First-principles data

## orthorhombic GeSi₂O₆ (space group C222), ε_[010] = +1%, uniaxial
DFT (PBE) results
remark: doubtful
hole effective mass (harmonic mean over directions): 2.857 m_e

## RbPbI2Br (space group Pmmm)
PBEsol+D3(BJ) results
hole effective mass (harmonic mean over directions): 0.339 m_e

## Al2PAs (space group R3m)
DFT (PBE) results
hole effective mass (harmonic mean over directions): 0.278 m_e
Voigt–Reuss–Hill shear modulus: 43.34 GPa
E_VRH: 108.9 GPa
C11: 140.4 GPa
C12: 46.06 GPa

## monoclinic ordered Hf₀.₇₅Zr₀.₂₅S₁.₅Se₀.₅ (space group Pm)
r²SCAN+rVV10 results
hole effective mass (harmonic mean over directions): 0.593 m_e

## NbF5 (space group I4/m)
PBE+rVV10L results
remark: doubtful
hole effective mass (harmonic mean over directions): 8.255 m_e

## tetragonal TiSi₃C₄ (space group P4̄m2)
optB86b-vdW results
hole effective mass (harmonic mean over directions): 0.670 m_e

## monoclinic Mg₃Zn₃SSe₅ (space group Cm), under biaxial strain of +0.75% in the (001) plane
DFT (PBE) results
hole effective mass (harmonic mean over directions): 0.359 m_e
E(ε) − E(0): 0.767 meV/atom
half-trace of the in-plane stress tensor (compression negative): 0.727 GPa

## SnS2 (space group Fd-3m), +0.8% uniaxial strain along [111]
DFT (PBE) results
hole effective mass (harmonic mean over directions): 0.824 m_e

## monoclinic ordered Cd₀.₇₅Zn₀.₂₅Se (space group Pm)
DFT (r2SCAN) results
hole effective mass (harmonic mean over directions): 0.297 m_e

## Sn4S7Se (space group Pm), +3% uniaxial strain along [100]
PBE+D3(BJ) results
remark: doubtful
hole effective mass (harmonic mean over directions): 0.643 m_e

## rhombohedral CsHgAs₃O₆ (space group R3), under biaxial strain of +2% in the (0001) plane
DFT (PBEsol) results
hole effective mass (harmonic mean over directions): 0.933 m_e
E(ε) − E(0): 1.748 meV/atom
half-trace of the in-plane stress tensor (compression negative): 0.856 GPa

## orthorhombic Sr₂ScNbO₆ (space group Amm2)
DFT (PBEsol) results
remark: doubtful
hole effective mass (harmonic mean over directions): 1.450 m_e

## HfZr2TiO8 (space group C222), -2% uniaxial strain along [100]
rev-vdW-DF2 results
remark: doubtful
hole effective mass (harmonic mean over directions): 2.970 m_e

## rhombohedral ScAlO₃ (space group R3), under biaxial strain of -1.5% in the (0001) plane
DFT (LDA) results
remark: doubtful
hole effective mass (harmonic mean over directions): 3.283 m_e

## tetragonal ordered SrHf₀.₅Ti₀.₅O₃ (space group P4/mmm), ε_[100] = -0.5%, uniaxial
PBE+U results
remark: doubtful
hole effective mass (harmonic mean over directions): 1.234 m_e

## tetragonal ScTaO₄ (space group P4̄m2), at a pressure of 5 GPa
LAK results
hole effective mass (harmonic mean over directions): 1.157 m_e

## trigonal PbSiCl₆ (space group P312), shear strain of +2.25% between the [112̄0] and [0001] directions
PBE+D3(BJ) results
remark: doubtful
hole effective mass (harmonic mean over directions): 2.703 m_e

## zincblende GaN (space group F4̄3m), under biaxial strain of +2% in the (110) plane
DFT (LDA) results
hole effective mass (harmonic mean over directions): 0.339 m_e
E(ε) − E(0): 11.53 meV/atom
half-trace of the in-plane stress tensor (compression negative): 8.289 GPa
experiment: unstrained GaN (phase not stated): hole mass 0.6 m_e (4 K)

## clinopyroxene MgGeO₃ (space group C2/c), at a pressure of 6 GPa
TPSS results
hole effective mass (harmonic mean over directions): 1.984 m_e

## monoclinic ordered Ga₀.₄Al₀.₆P₀.₆As₀.₄ (space group Cm), (100) in-plane biaxial strain of -4.5%, no out-of-plane cell relaxation
PBE+D3 results
hole effective mass (harmonic mean over directions): 0.267 m_e

## trigonal ordered Mg₀.₂₅Zn₀.₇₅O (space group P3m1)
DFT (PBEsol) results
hole effective mass (harmonic mean over directions): 0.719 m_e

## YGa2N3 (space group P-3m1)
DFT (PBE) results
hole effective mass (harmonic mean over directions): 0.684 m_e
Voigt–Reuss–Hill shear modulus: 71.91 GPa
E_VRH: 189.9 GPa
C11: 321.1 GPa
C12: 123.8 GPa

## monoclinic TaNbO₅ (space group P2/m), under biaxial strain of -1% in the (100) plane
DFT (r2SCAN) results
hole effective mass (harmonic mean over directions): 1.689 m_e
E(ε) − E(0): 2.857 meV/atom
half-trace of the in-plane stress tensor (compression negative): -3.387 GPa

## Ba2ScTaO6 (space group P4/mmm)
MS2 results
hole effective mass (harmonic mean over directions): 1.630 m_e